r²SCAN gives PdPtZn2 (P4/mmm) a DOS within ~0.2 eV of E_F of 0.301 states/eV per atom and an average band velocity magnitude at E_F of 8.223 10⁵ m/s.
rSCAN predicts that InAlO₃ (#160) has an atomic volume of 11 A^3/atom.